{"formula": "RuSi1−xHfx (x = 0.767)", "sg": "#221", "case": "random alloy", "xc": "DFT-r2SCAN", "E_form [eV atom⁻¹]": -0.80}
{"formula": "Co2FeAl0.75Si0.25", "sg": "#225", "case": "random alloy", "xc": "DFT-r2SCAN", "E_form [eV atom⁻¹]": -0.41}
{"formula": "Cu1.75In0.25O", "sg": "Pn-3m", "case": "random alloy", "xc": "DFT-r2SCAN", "remark": "The cell didn't keep the structure that is given, since its atoms lie 0.33 Å (rms) from their sites and it was strained by 4%, so its values are those of a distorted form", "E_form [eV atom⁻¹]": -0.48}
{"formula": "GdVxAl1−xO3 (x = 0.375)", "sg": "#62", "case": "random alloy", "xc": "r2SCAN+U", "E_form [eV atom⁻¹]": -3.49}
{"formula": "monoclinic Ni5O6", "sg": "#12", "xc": "r2SCAN+U", "E_form [eV atom⁻¹]": -1.08}
{"formula": "hexagonal InPtTh", "sg": "#189", "xc": "DFT-r2SCAN", "E_form [eV atom⁻¹]": -1.08}